[r2SCAN+U+rVV10, without spin-orbit coupling, over all directions] MgNi4O8 in R-3m: effective mass of electrons = 1.38 m₀
[r2SCAN+rVV10] Al5As3S3 in I212121, (130) surface (remark: may be polar): γ_surf = 0.91 J m-2
[DFT (r2SCAN)] Zr3Ta2Sn3 in P63/mcm: V/N = 21.2 Å3/atom
[r2SCAN+rVV10] Bi12SbO20 in I23 (remark: the magnetic order is undecided): magnetic moment = 0.03 μ_B/atom
[r2SCANh] Y11AgGa20O48 in C2: V/N = 11.6 Å3/atom
[DFT (r2SCAN)] Sc4Sn3O12 in P-1: computed E_gap = 3.51 eV
[DFT (r2SCAN)] LuNi in Pnma: net transport spin polarization along the majority-spin direction = 0.00 %, lowest Drude plasma frequency in any crystal direction = 3.05 eV, maximum plasma frequency over all directions = 4.46 eV, bulk resistivity times mean free path, ρ0λ = 14.2 10⁻¹⁶ Ω m², minimum ρλ over the transport axes = 11.1 10⁻¹⁶ Ω m², worst-axis ρλ product = 24.0 10⁻¹⁶ Ω m²
[DFT (r2SCAN)] Ti5Sn4 in P63/mcm: calculated density = 6.92 g/cm³, decomposition energy (negative if stable) = 18 meV/atom, E_coh = 4.43 eV atom⁻¹, Fermi-level density of states = 0.47 per eV per atom
[DFT (r2SCAN)] Ga3AlN4 in Pmn21, interstitial He: interstitial helium binding energy = -1.87 eV, V(host + one He atom) − V(host) = 3.1 Å³, M_tot(host cell + one He atom) − M_tot(host cell) = 0.00 μ_B
[DFT (r2SCAN)] Ba3IrTe5 in P63/mcm: shear elastic modulus = 12 GPa, Young modulus = 31 GPa
[r2SCAN+rVV10] KHg2AlTe4 in I-42m: V/N = 33.7 Å3/atom
[DFT (r2SCAN)] MnGa14SnAs16 in I-42m: compression modulus = 70 GPa
[DFT (r2SCAN)] FeCo4Pt4 (001) surface in C2/m, slab: large: oxygen adsorption energy calculated with the r²SCAN functional = 1.30 eV
[DFT (r2SCAN)] Co3Ni2Pd in C2/m: magnetic moment = 1.23 μ_B/atom
[DFT (r2SCAN)] CrRh2Te4 in C2/m: calculated density = 7.80 g/cm³, decomposition energy (negative if stable) = 12 meV/atom, E_coh = 3.78 eV atom⁻¹, Fermi-level density of states = 0.33 per eV per atom
[DFT (PBEsol)] CsLi17Nb18O36 in P-3: shear elastic modulus = 88 GPa, Young modulus = 215 GPa
[r2SCANh] K15N16O16ClF32 in P1: V/N = 15.8 Å3/atom
[DFT (r2SCAN)] ZnAl2 (0001) surface in P-3m1: electron work function = 4.34 eV
[DFT (r2SCAN)] Y3BiO6 in R-3: ε(0) = 21.7
[r2SCAN+rVV10, with faces that a learned potential relaxed and DFT didn't] BaLa12 in P-3: nanoparticle formation energy ΔEf at a size of 5 nm, using slab models relaxed only with a machine-learned interatomic potential = 0.215 eV atom⁻¹
[DFT (r2SCAN)] Ca6MnN5 in P63/mcm: ΔEf = -1.03 eV atom⁻¹
[BEEF-vdW against the same mixture relaxed again] La2LuZr4S10 in C2/m, compare: mixture: BEEF-vdW energy relative to the mixture of competing phases = 28 meV/atom
[DFT (r2SCAN)] Cu2VI5 in Pm: V/N = 32.0 Å3/atom
[DFT (r2SCAN)] La6SnTe7 (100) surface in P21 (remark: on (100), next to La and Sn): H2 dissociation barrier relative to the adsorbed molecule at the r2SCAN level = 0.11 eV, r2SCAN TS energy for H2 dissociation relative to the gas-phase molecule and clean surface = -0.06 eV, final-state energy for H2 dissociation onto adjacent sites (r2SCAN) = -0.31 eV